When NiPdSi in F-43m is calculated with LDA, the density is 7.791 g/cm³, the mean distance to the nearest neighbour is 2.374 Å, the lattice constant a is 5.482 Å and the mean distance from the Pd site to its 4 nearest neighbours is 2.374 Å.
When 14H-SiC is calculated with PBE, the lowest optical phonon at the zone centre (negative if imaginary) is 66.16 cm⁻¹, the mean electronic relative permittivity is 7.106, the long-wavelength refractive index (mean over directions) is 2.666 and the birefringence (extraordinary less ordinary index) is 0.038. Experiment gives SiC (hexagonal (synthetic moissanite), P63mc) a size of the birefringence of 0.043 (single crystal, at 589 nm). Experiment gives SiC (wurtzite, P63mc) a refractive index of 2.648 (at 589.5 nm). Experiment gives SiC (α) an electronic permittivity of 6.7 (from n squared).
When alpha-Cr2O3 (-0.5% biaxial strain in the (11-20) plane) is calculated with PBEsol, the largest spin moment on one atom is 2.516 μB, the energy relative to the unstrained cell is 0.581 meV/atom and the mean in-plane stress, positive in tension is -1.718 GPa. Measurements on unstrained Cr2O3 (R-3c) find an ordered moment of 2.76 μB (for Cr, extrapolated to 0 K).
When Cs2FBr in P4/mmm is calculated with PBE, the density is 4.515 g/cm³, the mean distance to the nearest neighbour is 3.455 Å, the lattice constant a is 4.022 Å, the lattice constant c is 8.291 Å and the mean distance from the F site to its 8 nearest neighbours is 3.385 Å.